First-principles data

Formula & Space group & Case & Theory & Remark & Mean radial displacement of the defect's first coordination shell (positive outward) [Å] & Maximum host-atom displacement [Å] \\
\hline
BaSiF6 & #225 & neutral barium vacancy defect, 32-atom supercell & DFT (r2SCAN) & - & 0.032 & 0.032 \\
YScCu & P4/nmm & neutral Y-on-Sc antisite, 24-atom cell & DFT (r2SCAN) & - & 0.082 & 0.084 \\
Nb3Co8Al & #156 & neutral cobalt-on-niobium antisite defect (next to 1 Al, 12 Co and 3 Nb), 36-atom supercell & DFT-PBEsol & - & -0.047 & 0.246 \\
GeSi3C3Sn & #6 & neutral germanium vacancy defect, 32-atom supercell & DFT (r2SCAN) & - & -0.183 & 0.406 \\
HfV8W3 & #156 & neutral hafnium-on-vanadium antisite defect (site 1 of 4), 36-atom supercell & DFT (r2SCAN) & - & 0.080 & 0.082 \\
NbCo4Ag & F-43m & neutral Nb-on-Co antisite, 24-atom cell & DFT (r2SCAN) & - & 0.062 & 0.095 \\
PbCdSeTe & #1 & neutral tellurium-on-cadmium antisite defect (site 2 of 3), 36-atom supercell & rVV10 & - & 0.386 & 0.827 \\
Hf2MoFe3 & #166 & neutral molybdenum vacancy defect, 24-atom supercell & DFT (r2SCAN) & not the ground state & -0.071 & 0.071 \\
MgZn3S4 & P3m1 & neutral S vacancy (site 8 of 8), 48-atom cell & DFT-PBEsol & - & -0.171 & 0.705 \\
NaAuSe2 & P21/c & neutral Au vacancy, 32-atom cell & DFT (r2SCAN) & - & -0.395 & 0.903 \\
CaNi4Al8 & #12 & neutral aluminum vacancy defect (10-fold site), 26-atom supercell & DFT (r2SCAN) & - & -0.042 & 0.143 \\
Na2SO3 & #147 & neutral sodium vacancy defect (site 1 of 3), 36-atom supercell & DFT (r2SCAN) & - & 0.100 & 0.227 \\
InGa3Al3Sb7 & #44 & neutral gallium vacancy defect (site 3 of 3), 28-atom supercell & DFT (r2SCAN) & - & -0.180 & 0.213 \\
Ti3VWC5 & #160 & neutral titanium vacancy defect (site 3 of 3), 40-atom supercell & DFT (r2SCAN) & - & 0.061 & 0.103 \\
MgY4Ag5 & P4/mmm & neutral Ag vacancy (site 1 of 3), 40-atom cell & DFT (r2SCAN) & - & -0.040 & 0.112 \\
Be2ZnTe3 & #9 & neutral beryllium-on-zinc antisite defect, 36-atom supercell & DFT (r2SCAN) & - & -0.135 & 0.139 \\
Co3Se4O10Cl2 & C2/m & neutral Se vacancy, 38-atom cell & DFT (r2SCAN) & - & -0.052 & 1.451 \\
Mg14YSn & #38 & neutral magnesium vacancy defect (site 4 of 7), 32-atom supercell & DFT (r2SCAN) & - & -0.009 & 0.140 \\
Na8Cu5O10 & #8 & neutral sodium vacancy defect (site 4 of 5), 46-atom supercell & DFT (r2SCAN) & - & 0.018 & 2.754 \\
Ba3Cu2Si4 & C2/m & neutral Si vacancy (next to 2 Cu and 1 Si), 27-atom cell & DFT (r2SCAN) & - & 0.331 & 0.419 \\
Mg2Pd3As2 & #12 & neutral palladium-on-magnesium antisite defect, 28-atom supercell & DFT (r2SCAN) & - & -0.037 & 0.448 \\
Ba6PtAu2P & R3 & neutral Au-on-P antisite, 40-atom cell & DFT (r2SCAN) & - & 0.102 & 0.155 \\
HfZrGe2As2 & P4mm & neutral Zr-on-Hf antisite, 24-atom cell & DFT (r2SCAN) & - & 0.011 & 0.022 \\
Ba3TaSn2O9 & P2/m & neutral O vacancy (site 4 of 4), 30-atom cell & DFT (r2SCAN) & - & -0.185 & 0.189 \\
HfTiSnS6 & #156 & neutral hafnium vacancy defect, 36-atom supercell & r²SCAN+D3(BJ) & - & -0.004 & 0.119 \\
Ti5Mo5Ge3Si3 & #8 & neutral silicon vacancy defect (next to 1 Ge, 5 Mo and 3 Ti), 32-atom supercell & DFT (r2SCAN) & - & -0.078 & 0.165 \\
In5Ga3TeSe7 & Pm & neutral Se-on-Ga antisite (site 3 of 3), 32-atom cell & r²SCAN+D3(BJ) & - & 0.266 & 1.105 \\
NbFeB4 & #191 & neutral niobium vacancy defect, 24-atom supercell & DFT (r2SCAN) & - & -0.048 & 0.049 \\
La3Rh2Pt7 & #12 & neutral platinum vacancy defect (6-fold site), 36-atom supercell & DFT (r2SCAN) & - & 0.004 & 0.054 \\
PtPd2Cu9 & #123 & neutral palladium vacancy defect, 48-atom supercell & DFT (r2SCAN) & - & -0.056 & 0.062 \\
Fe2Co5Si & #55 & neutral iron vacancy defect, 32-atom supercell & DFT (r2SCAN) & - & -0.038 & 0.210 \\
In4Bi3 & #148 & neutral bismuth-on-indium antisite defect (site 1 of 3), 28-atom supercell & DFT (r2SCAN) & - & 0.035 & 0.132 \\